Calculated properties

We ran rev-vdW-DF2 on an ordered monolayer of the amine C4H11N (R-NH2 → RNH2*, R = butyl) on bare rutile SnO2(110) (2.33 molecules per nm², 1 per cell) (remark: not checked against measurements; sensitive to the slab's thickness) and found that its grafting energy per molecule from the vapour onto the ungrafted surface (favourable when negative) is -2.14 eV and its ΔE_rxn per unit area (vs uncoated surface + gas, negative if exothermic) is -5.0 eV/nm².
When a Si–Mg defect pair (Si_Hf–Mg_Hf) in Hf1 O2 [Pca2_1] (charge -3, spin 1/2, about C1 symmetry, nucleus: Hf with 7 O at 2.08 to 2.21 Å, 3.3 Å from the atom with the most spin) is calculated with DD-PBE0 on HSE06 geometries (remark: the electron may be partly the host's own), the Voronoi spin population of the atom is 0.005 electrons.
When a Nb–Cl defect pair (Nb_Zr–Cl_O) in baddeleyite (ZrO2) (charge -1, spin 1/2, on the O site with 3 Zr at a mean 2.09 Å, about C1 symmetry, nucleus: O with 3 Zr at 2.05 to 2.16 Å, 3.42 Å from the atom with the most spin) is calculated with DD-PBE0 on HSE06 geometries, the isotropic hyperfine parameter a for ¹⁷O is -4.25 MHz, the A_dip(¹⁷O) (A∥ = A_iso + 2A_dip) is -1.79 MHz, the e²qQ/h for ¹⁷O is -0.58 MHz and the Voronoi spin population of the atom is 0.018 electrons.
We ran HSE06 ΔSCF on r²SCAN geometries on an In atom (with a share of the trapped electrons; neighbours O at 2.13, 2.16, 2.19, 2.35 and 2.37 Å; nearest metal In at 3.14 Å; 1.92 Å from the defect) at an O vacancy (charge 0; the missing O was bonded to 4 In; nearest metals In at 1.7 Å, In at 1.9 Å, In at 2.3 Å, In at 2.4 Å and Ga at 3.5 Å) in amorphous indium-gallium oxide (2:1 In:Ga) (remark: not checked against measurements; a learned potential made the glass; it may ionize in a larger cell) and found that its ΔE_B(In 3d) with respect to the pristine-film In average is -0.52 eV.
We ran optB88-vdW//rev-vdW-DF2 on the reaction Hf(NH3)Cp2Cl* → Hf(NH3)Cp2* + Cl* on Hf/N-terminated HfN(100) (remark: this method puts whole depositions too far uphill) and found that its reaction energy at infinite separation of the adsorbed species is -1.09 eV.
We ran DFT-LDA on Hf0.5Zr0.5O2 (polar orthorhombic Pca2₁) doped with Er on 6.25% of the cation sublattice and charge-balanced by vacancies on 1.56% of O sites ((001) epitaxial film, biaxial strain of +2%, alloy modelled by one Hf15Zr15Er2O63 SQS, spatially uniform switching by oxygen transit through the metal planes, via Pbcm) (remark: not checked against measurements) and found that its ferroelectric switching barrier is 143.3 meV per formula unit, its E_reversed − E_initial (dopants fixed in place) is 3.5 meV per formula unit and its ½ΔP on switching, c-axis component is 67.0 μC cm⁻².
We ran optB88-vdW//rev-vdW-DF2 on the reaction MoH2Cp2* + H* → MoHCp2* + H2* on Mo/N-terminated β-Mo2N(001) (remark: this method puts whole depositions too far uphill; an adsorbate's ring lies on the surface, and has nearly left its metal) and found that its reaction energy at infinite separation of the adsorbed species is 0.54 eV.
When an O atom (bonded to 3 In; 3.95 Å from the defect) at interstitial H (charge -1; as a hydroxyl; nearest metals Ga at 2.7 Å, Zn at 2.7 Å, In at 2.8 Å, In at 3.0 Å and In at 3.2 Å) in amorphous In-Ga-Zn oxide (In:Ga:Zn = 10:1:1) is calculated with HSE06 on r²SCAN geometries (remark: such values missed their lab check; a learned potential made the glass; it may ionize in a larger cell; metals trap two of the electrons, and in HSE06 such forms are almost never as stable as charge +1; includes a lasting rearrangement of the glass), the ¹⁷O quadrupolar coupling constant C_Q is 4.99 MHz.
When the reaction O-SiH3* + AcOH → O-SiH2(OAc)* + H2 (co-reactant's ligand exchange; following O-H* + SiH3(NiPr2) → O-SiH3* + HNiPr2; the grafted Si is bonded to one O of the surface) on (101)-oriented alpha-cristobalite SiO2 with a silanol number of 4.9 OH/nm2 (all single silanols) (simulation cell of area 1.63 nm²) is calculated with r²SCAN+rVV10 (remark: this method missed its lab check on barriers), the reaction barrier with respect to the adsorbed initial state is 1.02 eV, the saddle-point energy relative to the reactant asymptote is 0.15 eV and the reverse barrier from the adsorbed products is 1.35 eV.
We ran r²SCAN on HSE06 geometries on a Li–Ga defect pair (Li_Mg–Ga_Mg) in Mg1 O1 [Fm-3m] (charge -1, spin 1/2, about C2v symmetry, nucleus: O with 1 Ga at 2.03 Å, 4 Mg at 2.07 to 2.10 Å and 1 Li at 2.21 Å, 2.03 Å from the atom with the most spin, mean of 2 alike) (remark: this charge is never the stable one; in a test radical the isotropic part was over 25% off the all-electron value) and found that its isotropic hyperfine parameter a for ¹⁷O is -105 MHz and its A_dip(¹⁷O) (A∥ = A_iso + 2A_dip) is -9.72 MHz.
When a Ga atom (bonded to 3 N, and to O of the surface) of intact adsorbed Ga(NMe2)3 on hydroxylated α-Al2O3(0001), with 15.3 bridging OH per nm² (coverage 0.73 per nm²) is calculated with r²SCAN on r²SCAN+rVV10 geometries, the ground-state QTAIM charge of Ga is 1.71 e, the atoms-in-molecules (AIM) charge on Ga with the core vacancy present and its charge counted is 2.04 e and the ΔN_Bader of the adsorbate (core-hole state minus ground state, overestimates charge transfer) is 0.18.
We ran r²SCAN on r²SCAN+rVV10 geometries on the reaction Si-OH + CH3OH → Si-OCH3 + H2O of one molecule with one Si-OH bond in amorphous SiO2 with one OH group to six Si (modelled as Si36O75H6) (at one 1.62 Å bond picked for a low product, with the attacked Si bonded to 4 O, and the leaving O to 1 H and 1 Si at an angle of 115° to the bond) (remark: the same calculation in r2SCAN+rVV10 missed its lab check on reaction energies; the glass is a bond-switching model) and found that its E_products − E_reactants (free molecule and empty glass as reactants, byproduct removed to the gas phase) is 0.00 eV.
When the conversion of Al(C2H5)* + H* to Al* + C2H6* over NiAl(100) with Al termination is calculated with harmonic transition-state theory on rev-vdW-DF2 (remark: this method missed its lab check on barriers), the log₁₀(k_1/s⁻¹), forward step, per site with θ = 1 for each adsorbed reactant, T = 200 °C is -5.8, the log₁₀(k_1/s⁻¹), forward step, per site with θ = 1 for each adsorbed reactant, T = 300 °C is -2.6, the log₁₀(k_1/s⁻¹), forward step, per site with θ = 1 for each adsorbed reactant, T = 400 °C is -0.3 and the log10 of the backward rate constant in site⁻¹ s⁻¹ at 300 °C and unit coverages is 0.0.
When an O atom (neighbours In at 2.14 Å (which has 5 O), In at 2.15 Å (6 O), In at 2.21 Å (5 O), In at 2.38 Å (6 O); 2.42 Å from the defect) at an O vacancy (charge 0; the missing O was bonded to 4 In; nearest metals In at 2.0 Å, In at 2.2 Å, In at 2.5 Å, In at 2.5 Å and In at 3.4 Å) in In2O3 in the amorphous state (broadened by 1 eV, energy scale aligned to the experimental peak of ZnO) is calculated with r²SCAN with a full core hole (remark: such values missed their lab check; a learned potential made the glass; it may ionize in a larger cell), the O K-edge absorption threshold (taken at a cross-section of 0.25 Mb) is 530.72 eV, the centroid energy of the O K-edge absorption spectrum between 528 and 548 eV is 538.19 eV, the O K-edge NEXAFS peak position (1st of 3) is 533.4 eV, the O K-edge NEXAFS peak energy (2nd peak out of 3) is 535.7 eV and the oxygen K-edge NEXAFS peak position (3rd peak out of 3) is 539.4 eV.
When Zn_Al defect near the interface between amorphous Al2O3 and the amorphous InGaZn4O7 beneath it (0.9 Å into the amorphous Al2O3 from interface 2, at a site bonded to 5 O, Fermi level at the VBM of amorphous InGaZn4O7, against hcp Zn and fcc Al) is calculated with HISS (remark: one site in one model; a hybrid's energy for a metal is a doubtful reference; not checked against measurements), the E_form(q = 0) is 5.82 eV.
When an ordered monolayer of the sulfonic acid C4H10O3S (R-SO3H → RSO3* + ½ H2, R = butyl) on pristine (100) face of TiN is calculated with r²SCAN+rVV10 on rev-vdW-DF2 geometries (remark: this kind of calculation missed its lab check), the surface coverage that minimizes the energy per molecule (out of 3.2, 3.74 and 4.48) is 3.20 molecules/nm².
When a Sn atom (in C5H14NOSn; bonded to O, C and N, and to 2 O of the surface) of the adsorbed product of the step O-Sn(iPr)(NMe2)2* + H2O → O-Sn(iPr)(NMe2)(OH)* + HNMe2 (earlier: Sn(iPr)(NMe2)3 binds at O-H and loses NMe2 as HNMe2) on hydroxyl-covered wurtzite-type ZnO(0001) bearing 5.6 bridge-bonded OH groups per square nanometer (adsorbate coverage of 0.92 per nm²) is calculated with r²SCAN ΔSCF on r²SCAN+rVV10 geometries (remark: its lab check passed, but had no case like this; the slab has an unscreened polarization field; the slab's own field lowers the top's lines by roughly 0.2 eV against the substrate's; its calibration, in a metal, may not carry over; the product may have lower forms), the Sn 3d5/2 BE (vs. E_vac of the adsorbate-free surface, one-point calibration to experiment) is 489.25 eV.
When an unsupported 3-cation-layer (100) slab cleaved from ferroelectric o-Hf0.5Zr0.5O2 (Pca21) (P ∥ c, alternating Hf/Zr planes, unpassivated) is calculated with HSE06 on r²SCAN+rVV10 geometries (remark: not checked against measurements), the ΔE_bulk of the parent phase relative to the m-phase (P21/c) is 66.5 meV per cation.
We ran optB88-vdW//rev-vdW-DF2 on the reaction Ru(cymene)(chd)* → Ru(chd)* + cymene* on Ru(10-15) precovered with 5.9 NH per nm² (1.69 nm² cell, chd: 1,3-cyclohexadiene, cymene: p-cymene) (remark: the same calculation in rev-vdW-DF2 missed its lab check on clean surfaces' barriers; the barrier may be far too high, as the path may not begin at the reactant's lowest pose; the layer rearranges into a higher form than its reference, and a lower one may exist; the search may have missed a lower arrangement of the layer) and found that its E_TS relative to the gas-phase reactant is -1.26 eV.
When the reaction N-H* + Cu(hfac)(vtms) → N-Cu(vtms)* + Hhfac (first ligand exchange; vtms = vinyltrimethylsilane) on (0001)-oriented beta-Si3N4 with surface concentrations of 6.0 NH2/nm2 and 6.0 NH/nm2 (simulation cell of area 1.50 nm²) is calculated with HSE06-D3(BJ)//r²SCAN+rVV10 (remark: r2SCAN+rVV10 missed its lab check on barriers; the saddle may be that of another motion), the reaction barrier with respect to the adsorbed initial state is 2.02 eV, the saddle-point energy relative to the reactant asymptote is 0.64 eV, the reverse barrier from the adsorbed products is 0.09 eV and the overall energy barrier including desorption (largest rise from any state to a subsequent one) is 2.49 eV.
When an O atom (bonded to 1 Ga and 3 Zn; 3.56 Å from the defect) at interstitial H (charge -1; as a hydroxyl; nearest metals Ga at 2.4 Å, Zn at 2.5 Å, Zn at 2.5 Å, Zn at 2.7 Å and Zn at 2.7 Å) in amorphous gallium-zinc oxide (1:2 Ga:Zn) is calculated with r2SCAN meta-GGA (remark: such values missed their lab check; a learned potential made the glass; metals trap two of the electrons, and in HSE06 such forms are almost never as stable as charge +1; includes a lasting rearrangement of the glass), the ¹⁷O quadrupolar coupling constant C_Q is 2.27 MHz and the η_Q is 0.30.
We ran r²SCAN+rVV10 on the etch step (*Ge)GeH3 → *GeH + GeH2(g) (GeH2 leaving; once the site has reacted with 2 H2) on Ge(111), with one H on each top Ge atom (1.25 nm² cell) (remark: the saddle covers only part of the step) and found that its ΔZPE‡ is -0.07 eV.
We ran harmonic transition-state theory on RPBE//rev-vdW-DF2 on the reaction Rh(CH2CHCH2)(CO)2* → Rh(CO)2* + CH2CHCH2* on Si-terminated MnP-type RhSi(011) (axes b < a < c) precovered with 7.6 CH3 per nm² (A = 1.58 nm²) (remark: the layer rearranges into a higher form than its reference, and a lower one may exist; the saddle has no imaginary mode on a rigid slab; the search may have missed a lower arrangement of the layer; may be too fast, as any rise to the separated fragments isn't counted; the reactant is unbound in this method, so this means little) and found that its log10 of the forward rate coefficient in s⁻¹ at 200 °C is 13.0, its log10 of the forward rate coefficient in s⁻¹ at 300 °C is 13.1 and its log10 of the forward rate coefficient in s⁻¹ at 400 °C is 13.1.
We ran r2SCAN meta-GGA on As on the Si site at the (114)[1-10] symmetric tilt grain boundary in C11b WSi2 (solute coverage of one atom per 0.82 nm²) (remark: not checked against measurements) and found that its free-surface minus interface segregation energy per solute atom (Rice-Wang, negative = embrittling), with the solute at its as-cleaved surface site is -0.35 eV.
We ran G0W0@ωB97X-D3(BJ)//ωB97X-D3(BJ) on gaseous AlBr3(py) (name: tribromo(pyridine)aluminium) and found that its electron binding energy of occupied level 1, numbered downward from the highest with degenerate levels taken together is 9.9 eV.
We ran PBE0-D3(BJ)/SMD//B3LYP-D4 on the hydrolytic Si-O bond cleavage in Si(SiH3)3-OH, representing silicon, by water in water (microsolvated by 3 additional waters, in pure water, associative channel) (remark: this method missed its lab check) and found that its Gibbs free energy of activation ΔG‡ at 25 °C for the greatest climb from the reactants or any previously reached minimum is 95.1 kJ mol⁻¹ and its log₁₀(k_TST/s⁻¹) per bond (pure H₂O, 25 °C) is -3.9.
We ran DFT (PBEsol) on the polar orthorhombic Pca21 phase of HfO2 codoped with nitrogen on 3.12% and hydrogen on 3.12% of the anion sites (σ = 0, Hf32O60N2H2 cell, lowest unconstrained +P → −P path found for 32 f.u.) (remark: not checked against measurements) and found that its ferroelectric switching barrier is 58.1 meV per formula unit.
When a Ga–C defect pair (Ga_As–C_As) in ZB GaAs (charge -1, atom: C with 4 Ga at 2.00 to 2.07 Å, part of the defect) is calculated with HSE06 ΔSCF on r²SCAN geometries (remark: such values missed their lab check; one k-point can split like atoms by about 0.3 eV), the C 1s core-level binding energy shift relative to substitutional C on the As site in charge state -1 is 0.15 eV.
When a Ga atom (bonded to 4 O; 3.53 Å from the defect) (the lower in coupling of 2 such) at an O vacancy (charge +2; the missing O was bonded to 4 Ga; nearest metals Ga at 2.1 Å, Ga at 2.1 Å, Ga at 2.3 Å, Ga at 2.4 Å and Ga at 3.1 Å) in Ga2O3 in the amorphous state is calculated with r2SCAN meta-GGA (remark: such values missed their lab check; a learned potential made the glass), the ⁷¹Ga C_Q is -16.4 MHz and the η_Q is 0.42.
When a-Ga-Zn-O (Ga:Zn = 1:1) containing an O_i defect (site adopting a peroxide structure at charge 0, where one O sits 1.92 and 1.93 Å from two Ga and the other 2.04 and 2.13 Å from two Zn, electron chemical potential at the CBM, energies relative to ½O2) is calculated with HSE06 (relaxed in HSE06) (remark: a learned potential made the glass; not checked against measurements, and a related check on crystals missed; one site in one model; may include the glass's own relaxation; a lower form of another sort isn't counted), the E_form, charge state -1 is 0.20 eV.
We ran r2SCAN meta-GGA on an O atom (bonded to 3 Ga; 3.08 Å from the defect) at an O vacancy (charge +2; the missing O was bonded to 3 Ga; nearest metals Ga at 1.6 Å, Ga at 2.2 Å, Ga at 2.6 Å, Ga at 3.3 Å and Ga at 3.4 Å) in amorphous gallium-zinc oxide (5:1 Ga:Zn) (remark: not checked against measurements; a learned potential made the glass; includes a lasting rearrangement of the glass; without the cell's charged background, about 0.2 eV higher per unit of positive charge; with the core hole its sign may differ) and found that its initial-state oxygen 1s core-electron binding energy minus its mean value in the film without defects is 0.15 eV and its initial-state O 1s core-level shift (CLS) from the same atom's binding energy in the pristine structure is 0.28 eV.
We ran r²SCAN molecular dynamics on the recoil ejection of Cu from the surface of Cl-modified Cu(100) (7.9 Cl nm⁻² added to the bare surface) (kick along the outward normal to Cu, 8 Cu-Cu and 2 Cu-Cl bonds to the surface, 1.66 Å below the highest atom, 1.01 nm² cell at 0 K, one trajectory at 6.237 eV recoil) and found that its potential energy gained by the system at time 13.53 fs is 0.65 eV, its potential energy gained by the system at time 24.96 fs is 1.37 eV, its potential energy gained by the system at time 40.33 fs is 1.18 eV, its potential energy gained by the system at time 53.88 fs is 1.67 eV, its potential energy gained by the system at time 70.95 fs is 2.66 eV and its potential energy gained by the system at time 89.69 fs is 3.13 eV.